Simulation summary

Task: estimate the ωB97X-D3(BJ) result for gaseous WH(CH3CH2O)Cp2.
Answer: dipole moment 2.39 D

Q: What does ωB97X-D3(BJ) give for gaseous SiF2I2?
A: The dipole moment is 1.18 D.

Task: estimate the ωB97X-D3(BJ) result for gaseous Si(CH3)2(N(CH3)2)(OH).
Answer: dipole moment 1.50 D

Q: What does ωB97X-D3(BJ) give for gaseous Ti(CH3N(CH3)NH)(N(CH3)2)3?
A: The dipole moment is 2.02 D.